We ran r2SCAN+U on olivine-type CaCoGeO₄ and found that its on-site magnetic moment m_Co is 2.64 Bohr magnetons.
When Sr₂Pd₂Ag₃ in C2/m is calculated with r²SCAN, the imaginary part of the interband dielectric function at 0.5 eV is 57, the imaginary part of the interband dielectric function at 0.75 eV is 40, the imaginary part of the interband dielectric function at 1 eV is 24, the imaginary part of the interband dielectric function at 1.25 eV is 17, the imaginary part of the interband dielectric function at 1.5 eV is 12 and the imaginary part of the interband dielectric function at 2 eV is 10.
When Y₂Pd₂Pb in P4/mbm is calculated with r²SCAN, the ρλ product along the least favorable axis is 20.7 ×10⁻¹⁶ Ω m².
When La6Bi2AsSe3 in C2/m is calculated with r2SCAN+rVV10, the ρλ product along the least favorable axis is 37.2 ×10⁻¹⁶ Ω m².
We ran r²SCAN on SrCaGa₂N₂ in P4mm and found that its elastic stiffness constant C11 is 124 GPa, its elastic stiffness constant C12 is 34.6 GPa, its elastic stiffness constant C13 is 37.5 GPa, its elastic stiffness constant C33 is 203 GPa, its elastic stiffness constant C44 is 30.8 GPa and its elastic stiffness constant C66 is 43.7 GPa.
When ScHf2Zr8 in P-1 is calculated with r²SCAN, the D(EF) with spin-orbit interaction is 1.11 per eV per atom and the E_coh with spin-orbit coupling is 5.43 eV per atom.
When Y₃Mg₃RhGa₂ in P-62m is calculated with r²SCAN, the V/N is 22 Å³ per atom.
When Ba₂FeRhO₆ in Fm-3m is calculated with r2SCAN+U, the L* value is 50, the CIE a* is 17, the CIELAB b* (+ yellow, − blue) is -7 and the C*ab is 18.
When BaSrAg in Pbca is calculated with r²SCAN, the magnitude of e²qQ/h at the Sr site is 16.4 MHz, the highest zero-field quadrupole resonance frequency of the Sr nuclei is 2.68 MHz, the principal component of the electric field gradient at the silver site is -2.05 ×10²¹ V/m² and the silver electric field gradient (EFG) asymmetry parameter is 0.94.
When MgZr₅Sn₃ in P6₃/mcm is calculated with r²SCAN, the DOS(EF) is 0.77 per eV per atom.
We ran r²SCAN on RbCuInF₆ in Imma and found that its shortest Cu–F distance is 1.85 Å, its shortest In–F distance is 2.06 Å and its shortest Rb–F distance is 2.93 Å.
We ran HSE on ScPoBr in Pmmn and found that its calculated band gap is 0.8 eV.